| formula | symmetry | system | theory | distance from the Rh atom to its nearest neighbour, P (charge +2) [Å] | displacement of the Rh atom from the lattice site (charge +2) [Å] | distance from the Rh atom to its nearest neighbour, P (charge +1) [Å] | displacement of the Rh atom from the lattice site (charge +1) [Å] | distance from the Rh atom to its nearest neighbour, P (charge 0) [Å] | displacement of the Rh atom from the lattice site (charge 0) [Å] |
|---|---|---|---|---|---|---|---|---|---|
| GaAl3P4 | P-43m, #215 | rhodium-for-gallium substitution, atomically ordered alloy | HSE06 hybrid DFT | 2.27 | 0.01 | 2.29 | 0.08 | 2.32 | 0.00 |